DFT results

According to DFT (r2SCAN), HgTi2N2 (P4mm, No. 99) has a density of states within about 0.2 eV of the Fermi level of 0.461 states/eV per atom.

At the DFT (r2SCAN) level, AuCuO2 (P-3m1, No. 164) shows a density of states within about 0.2 eV of the Fermi level of 0.913 states/eV per atom and a mean Fermi velocity of 2.179 10⁵ m/s.

According to r2SCAN+D3(BJ), CdLiH2 (P4/mmm, No. 123) (pressure: 5 GPa) has a density of states within about 0.2 eV of the Fermi level of 0.152 states/eV per atom and a mean Fermi velocity of 9.674 10⁵ m/s.

At the DFT (PBE) level, VWO5 (I4mm) (at 2.5 GPa) shows a density of states within about 0.2 eV of the Fermi level of 0.314 states/eV per atom.

According to DFT (PBE), SnAlNiMn (F-43m, No. 216) has a density of states within about 0.2 eV of the Fermi level of 0.685 states/eV per atom, a mean Fermi velocity of 3.043 10⁵ m/s, a spin polarisation near the Fermi level of -58.38 % and a largest spin moment on one atom of 3.245 μB.

At the DFT (r2SCAN) level, TaCrP8 (C2) (+2% biaxial strain in the (001) plane) shows a density of states within about 0.2 eV of the Fermi level of 0.247 states/eV per atom.

At the DFT (LDA) level, an ultrathin sheet of vanadium diselenide (VSe2) (cell parameters taken from NbSe2) (remark: doubtful) shows a density of states within about 0.2 eV of the Fermi level of 0.831 states/eV per atom and a spin polarisation near the Fermi level of -1.16 %.

According to DFT (r2SCAN), Nb2Al2CN3 (Cmmm) has a density of states within about 0.2 eV of the Fermi level of 0.242 states/eV per atom.

According to DFT (LDA), V2S5 (I4/mmm) has a density of states within about 0.2 eV of the Fermi level of 0.680 states/eV per atom.

According to DFT (PBEsol), Ni2YP2 (I4/mmm, No. 139) has a density of states within about 0.2 eV of the Fermi level of 0.298 states/eV per atom.

According to WC, ZrVC2 (R-3m) (on the lattice of TiVC2) has a density of states within about 0.2 eV of the Fermi level of 0.356 states/eV per atom and a mean Fermi velocity of 4.692 10⁵ m/s.

At the DFT (PBE) level, L10 NiFe (P4/mmm, No. 123) shows a density of states within about 0.2 eV of the Fermi level of 0.638 states/eV per atom, a mean Fermi velocity of 4.693 10⁵ m/s, a spin polarisation near the Fermi level of -45.27 %, a largest spin moment on one atom of 2.642 μB and an energy relative to the CuPt type structure of -70.98 meV/atom. Measurements on Fe0.5Ni0.5 (alloy, Fm-3m) find an ordered moment of 2.54 μB (single crystal, for Fe, 300 K, disordered, neutron scattering).

According to optB88-vdW, hexagonal vanadium disilicide has a density of states within about 0.2 eV of the Fermi level of 0.551 states/eV per atom.

At the DFT (r2SCAN) level, hexagonal close-packed rhodium shows a density of states within about 0.2 eV of the Fermi level of 1.568 states/eV per atom.

At the DFT (PBE) level, InAu3 (Pm-3m, No. 221) shows a density of states within about 0.2 eV of the Fermi level of 0.319 states/eV per atom and a mean Fermi velocity of 11.88 10⁵ m/s.

At the r2SCAN+D4 level, ordered Mg0.5Zn0.5Cu3 (P4/mmm, No. 123) (biaxial ε∥ = +1.6%, (110) plane) shows a density of states within about 0.2 eV of the Fermi level of 0.285 states/eV per atom.

At the DFT (PBE) level, Ni4WTi (C2/m, No. 12) (biaxial ε∥ = -2%, (010) plane) shows a density of states within about 0.2 eV of the Fermi level of 0.641 states/eV per atom, an energy relative to the unstrained cell of 8.625 meV/atom and a mean in-plane stress, positive in tension of -4.941 GPa.

According to DFT (PBE), Co3RuGeSi3 (R3, No. 146) (pressure: 7.5 GPa) has a density of states within about 0.2 eV of the Fermi level of 0.514 states/eV per atom, a spin polarisation near the Fermi level of -58.11 % and a largest spin moment on one atom of 0.314 μB.

At the DFT (PBEsol) level, CoGe (R-3m) shows a density of states within about 0.2 eV of the Fermi level of 0.842 states/eV per atom, a mean Fermi velocity of 3.391 10⁵ m/s, a spin polarisation near the Fermi level of -14.73 % and a largest spin moment on one atom of 0.168 μB.

At the DFT (PBEsol) level, Ni2ZnGe (Fm-3m) (at 3 GPa) shows a density of states within about 0.2 eV of the Fermi level of 0.457 states/eV per atom and a mean Fermi velocity of 6.590 10⁵ m/s.

At the DFT (PBEsol) level, Heusler Fe2MnSi shows a density of states within about 0.2 eV of the Fermi level of 1.003 states/eV per atom, a mean Fermi velocity of 1.343 10⁵ m/s, a spin polarisation near the Fermi level of 98.03 % and a largest spin moment on one atom of 2.429 μB.

At the revPBE level, YRe2SiC (Cmcm) (+1.5% uniaxial strain along [100]) shows a density of states within about 0.2 eV of the Fermi level of 0.429 states/eV per atom.

According to MS2, ordered PtGe0.5Si0.5 (Pmn21, No. 31) has a density of states within about 0.2 eV of the Fermi level of 0.229 states/eV per atom.

According to DFT (PBEsol), Ni2RuGe (Fm-3m, No. 225) has a density of states within about 0.2 eV of the Fermi level of 1.250 states/eV per atom and a mean Fermi velocity of 1.735 10⁵ m/s.

According to AM05, FeCo3 (P4/mmm) (+2% biaxial strain in the (100) plane, other dimensions held) has a density of states within about 0.2 eV of the Fermi level of 1.135 states/eV per atom, a mean Fermi velocity of 2.907 10⁵ m/s, a spin polarisation near the Fermi level of -71.57 % and a largest spin moment on one atom of 2.638 μB.

According to rev-vdW-DF2, zirconium monosulfide (ZrS) (P4/nmm, No. 129) ((001) plane strained biaxially by -2.25%, remaining dimensions unchanged) has a density of states within about 0.2 eV of the Fermi level of 0.652 states/eV per atom, an energy relative to the unstrained cell of 21.25 meV/atom and a mean in-plane stress, positive in tension of -8.630 GPa.

At the DFT (PBE) level, TiHfC (R3m, No. 160) (biaxial ε∥ = -1%, (0001) plane) shows a density of states within about 0.2 eV of the Fermi level of 0.606 states/eV per atom, a mean Fermi velocity of 3.114 10⁵ m/s, an energy relative to the unstrained cell of 3.093 meV/atom and a mean in-plane stress, positive in tension of -3.345 GPa.

According to DFT (PBEsol), CuCoTa (Imma, No. 74) has a density of states within about 0.2 eV of the Fermi level of 1.202 states/eV per atom.

According to PBE+SOC, Cu3Ag3Sb2 (Pmm2, No. 25) has a density of states within about 0.2 eV of the Fermi level of 0.259 states/eV per atom.

At the DFT (LDA) level, C15 Laves phase V2Ta shows a density of states within about 0.2 eV of the Fermi level of 1.296 states/eV per atom.

According to DFT (PBEsol), Pt3Cd3Sn2 (Pm) (-3% biaxial strain in the (001) plane) has a density of states within about 0.2 eV of the Fermi level of 0.348 states/eV per atom and a mean in-plane stress, positive in tension of -2.990 GPa.

According to DFT (r2SCAN), Zr3CN2 (Immm) (+2.4% shear strain between [001] and [010]) has a density of states within about 0.2 eV of the Fermi level of 0.275 states/eV per atom, an energy relative to the unstrained cell of 3.518 meV/atom and a shear stress of 3.787 GPa.